DFT results

* CaZnAl3 (space group I4mm): r2SCAN Ca 3d PDOS at E_F (states/eV/Ca atom) 0.27, Zn 3d PDOS at E_F (states/eV/Zn atom) 0.007, Al 3p PDOS at E_F (states/eV/Al atom) 0.18
* Y6P2TeSe3 (space group C2/m, no. 12): r2SCAN T_lum (film thickness 10 nm) 78 %, bandwidth of hyperbolic dispersion 0.00 eV, average imaginary part of the interband relative permittivity (800–2500 nm) 26
* RbAg2IrBr8 (space group P-1, no. 2): r2SCAN+rVV10 spontaneous magnetization 0.012 T, spin polarization at the Fermi level -14 %
* gamma-zirconium phosphate (Zr(H2PO4)(PO4)·2H2O): r2SCAN+rVV10 electron m* (∥ a) 2.2 m0, electron mass parallel to the b-axis 8.8 m0